DFT results

With PBEsol on HSE06 geometries, we obtain for a vacancy of Ga in InGaZnO4 (P2/m) (Ga and Zn ordered in rows, charge -2, spin 1/2, about Cs symmetry) (remark: this charge is never the stable one; a lower, rearranged state exists; the state is in doubt) an integrated spin density summed over all Ga sites of -0.01 electrons, an integrated spin density summed over all In sites of 0.00 electrons, an integrated spin density summed over all O sites of 0.93 electrons and an integrated spin density summed over all Zn sites of 0.07 electrons.

With DFT-HSE06, we obtain for Mg on Ga's site next to a vacancy of Ga in wurtzite GaN (P63mc) (charge -1, spin 3/2, about C1 symmetry) an integrated spin density summed over all Ga sites of -0.04 electrons, an integrated spin density summed over all Mg sites of 0.00 electrons and an integrated spin density summed over all N sites of 3.03 electrons.